With r2SCAN shifted to the HSE06 gap, we obtain for Y₃Sb₅O₁₂ (space group I4̄3m, cubic) a refractive index at long wavelengths of 2.11, an electronic permittivity of 4.47, a refractive index at 589 nm of 2.19, a Abbe number of 20, an onset of direct absorption at 1 per μm of 4.26 eV and a calculated onset above band gap of 0.02 eV.

Calculations on the strontium magnesium neptunium sulfide Sr₂MgNpS₅ (space group Cmc2₁, orthorhombic) with r2SCAN shifted to the HSE06 gap yield a refractive index at long wavelengths of 2.28, an electronic permittivity of 5.18, a refractive index at 589 nm of 2.40, a birefringence at long wavelengths of 0.098, a birefringence at 589 nm of 0.121 and an onset of direct absorption at 1 per μm of 2.64 eV.

With r2SCAN shifted to the HSE06 gap, we obtain for the strontium copper fluoride Sr₂CuF₆ (space group I4/mmm, tetragonal) a refractive index at long wavelengths of 1.54, an electronic permittivity of 2.37, a refractive index at 589 nm of 1.56, a birefringence at long wavelengths of 0.063, a birefringence at 589 nm of 0.086 and a Abbe number of 36.

With r2SCAN shifted to the HSE06 gap, we obtain for Nd₅O₁₀Te₂Cl₃ (space group C2/m, monoclinic) a refractive index at long wavelengths of 1.93, an electronic permittivity of 3.74, a refractive index at 589 nm of 1.97, a birefringence at long wavelengths of 0.091, a birefringence at 589 nm of 0.099 and a Abbe number of 35.

Calculations on PmTlGeCl₆ (space group P3̄1c, trigonal) with r2SCAN+rVV10 shifted to the HSE06 gap yield a refractive index at long wavelengths of 1.93, an electronic permittivity of 3.72, a refractive index at 589 nm of 1.99, a birefringence at long wavelengths of 0.038, a birefringence at 589 nm of 0.046 and a Abbe number of 20.

With r2SCAN+U shifted to the HSE06 gap, we obtain for the magnesium manganese fluoride MgMnF₆ (space group R3̄, rhombohedral) a refractive index at long wavelengths of 1.59, an electronic permittivity of 2.52, a refractive index at 589 nm of 1.61, a birefringence at long wavelengths of 0.005, a birefringence at 589 nm of 0.006 and a Abbe number of 35.

Calculations on the yttrium copper scandium telluride Y₂CuScTe₅ (space group Cmc2₁, orthorhombic) with r2SCAN+rVV10 shifted to the HSE06 gap yield a refractive index at long wavelengths of 3.57, an electronic permittivity of 12.8, a refractive index at 589 nm of 4.02, a birefringence at long wavelengths of 0.038, a birefringence at 589 nm of 0.462 and an onset of direct absorption at 1 per μm of 1.04 eV.

Calculations on the calcium manganese titanium oxide Ca₂MnTiO₆ (space group I4/m, tetragonal) with r2SCAN+U shifted to the HSE06 gap yield a refractive index at long wavelengths of 2.34, an electronic permittivity of 5.47, a refractive index at 589 nm of 2.47, a birefringence at long wavelengths of 0.020, a birefringence at 589 nm of 0.043 and a Abbe number of 13.

With r2SCAN+rVV10 shifted to the HSE06 gap, we obtain for the thallium barium uranium sulfide Tl₃Ba₂US₆ (space group C2/m, monoclinic) a refractive index at long wavelengths of 2.45, an electronic permittivity of 5.99, a refractive index at 589 nm of 2.63, a birefringence at long wavelengths of 0.072, a birefringence at 589 nm of 0.104 and an onset of direct absorption at 1 per μm of 2.84 eV.

With r2SCAN shifted to the HSE06 gap, we obtain for the potassium palladium hydride K₂PdH₆ (space group Fm3̄m, cubic) a refractive index at long wavelengths of 1.77, an electronic permittivity of 3.12, a refractive index at 589 nm of 1.82, a Abbe number of 19, an onset of direct absorption at 1 per μm of 4.54 eV and a calculated onset above band gap of 0.14 eV.

With r2SCAN+rVV10 shifted to the HSE06 gap, we obtain for (C₃H₅ON₂)(NO₃) (space group Cc, monoclinic) a refractive index at long wavelengths of 1.68, an electronic permittivity of 2.84, a refractive index at 589 nm of 1.71, a birefringence at long wavelengths of 0.289, a birefringence at 589 nm of 0.307 and a Abbe number of 38.

With r2SCAN+rVV10 shifted to the HSE06 gap, we obtain for Fr2NaBiI6 (space group Fm-3m) a refractive index at long wavelengths of 2.11, an electronic permittivity of 4.47, a refractive index at 589 nm of 2.26, a Abbe number of 9.4, an onset of direct absorption at 1 per μm of 3.28 eV and a calculated onset above band gap of 0.28 eV.

Calculations on the potassium sodium yttrium chloride KNa₂YCl₆ (space group R3, rhombohedral) with r2SCAN+rVV10 shifted to the HSE06 gap yield a refractive index at long wavelengths of 1.62, an electronic permittivity of 2.63, a refractive index at 589 nm of 1.64, a birefringence at long wavelengths of 0.001, a birefringence at 589 nm of 0.001 and a Abbe number of 45.

With r2SCAN shifted to the HSE06 gap, we obtain for the calcium aluminum nitride Ca₃Al₂N₄ (space group Pnna, orthorhombic) a refractive index at long wavelengths of 2.17, an electronic permittivity of 4.72, a refractive index at 589 nm of 2.25, a birefringence at long wavelengths of 0.031, a birefringence at 589 nm of 0.039 and a Abbe number of 20.

With r2SCAN shifted to the HSE06 gap, we obtain for AgAlSe₂O₆ (space group Pna2₁, orthorhombic) a refractive index at long wavelengths of 1.90, an electronic permittivity of 3.63, a refractive index at 589 nm of 1.94, a birefringence at long wavelengths of 0.071, a birefringence at 589 nm of 0.079 and a Abbe number of 35.

With r2SCAN shifted to the HSE06 gap, we obtain for the sodium silver oxide Na₃AgO₂ (space group Ibam, orthorhombic) a refractive index at long wavelengths of 1.92, an electronic permittivity of 3.70, a refractive index at 589 nm of 2.01, a birefringence at long wavelengths of 0.032, a birefringence at 589 nm of 0.045 and an onset of direct absorption at 1 per μm of 3.20 eV.

With r2SCAN+rVV10 shifted to the HSE06 gap, we obtain for C₁₂H₁₈O₇ (space group P1̄, triclinic) a refractive index at long wavelengths of 1.56, an electronic permittivity of 2.43, a refractive index at 589 nm of 1.57, a birefringence at long wavelengths of 0.117, a birefringence at 589 nm of 0.123 and a Abbe number of 63.

Calculations on the cesium dysprosium magnesium telluride CsDyMgTe₃ (space group Cmcm, orthorhombic) with r2SCAN+rVV10 shifted to the HSE06 gap yield a refractive index at long wavelengths of 2.42, an electronic permittivity of 5.84, a refractive index at 589 nm of 2.65, a birefringence at long wavelengths of 0.128, a birefringence at 589 nm of 0.254 and an onset of direct absorption at 1 per μm of 2.48 eV.

Calculations on the indium gallium uranium chloride InGa₂UCl₈ (space group P2/m, monoclinic) with r2SCAN+rVV10 shifted to the HSE06 gap yield a refractive index at long wavelengths of 2.08, an electronic permittivity of 4.33, a refractive index at 589 nm of 1.98, a birefringence at long wavelengths of 0.168, a birefringence at 589 nm of 0.375 and an onset of direct absorption at 1 per μm of 1.71 eV.

With r2SCAN+U shifted to the HSE06 gap, we obtain for the lanthanum cobalt aluminum oxide La₃CoAl₂O₉ (space group P3̄m1, trigonal) a refractive index at long wavelengths of 2.11, an electronic permittivity of 4.46, a refractive index at 589 nm of 2.16, a birefringence at long wavelengths of 0.002, a birefringence at 589 nm of 0.002 and a Abbe number of 35.

With r2SCAN shifted to the HSE06 gap+SOC, we obtain for Tl₂RbIF₂ (space group P2₁/m, monoclinic) a refractive index at long wavelengths of 2.06, an electronic permittivity of 4.25, a refractive index at 589 nm of 2.18, a birefringence at long wavelengths of 0.137, a birefringence at 589 nm of 0.189 and a Abbe number of 11.

With r2SCAN shifted to the HSE06 gap, we obtain for TcYbSi₂O₇ (space group C2, monoclinic) a refractive index at long wavelengths of 2.45, an electronic permittivity of 6.01, a refractive index at 589 nm of 1.71, a birefringence at long wavelengths of 1.310, a birefringence at 589 nm of 0.981 and an onset of direct absorption at 1 per μm of 1.06 eV.

With r2SCAN+U shifted to the HSE06 gap, we obtain for KU(BO3)2 (space group R-3) a refractive index at long wavelengths of 1.76, an electronic permittivity of 3.10, a refractive index at 589 nm of 1.79, a birefringence at long wavelengths of 0.131, a birefringence at 589 nm of 0.144 and a Abbe number of 34.

Calculations on the zinc cobalt tungsten oxide Zn₂CoWO₆ (space group R3, rhombohedral) with r2SCAN+U shifted to the HSE06 gap yield a refractive index at long wavelengths of 2.24, an electronic permittivity of 5.03, a refractive index at 589 nm of 2.34, a birefringence at long wavelengths of 0.044, a birefringence at 589 nm of 0.052 and a Abbe number of 16.